formula & space group & functional & mean imaginary part of the interband dielectric function from 800 to 2500 nm \\
\hline
tetragonal TbZnSn2 & P4/nmm & r2SCAN & 28 \\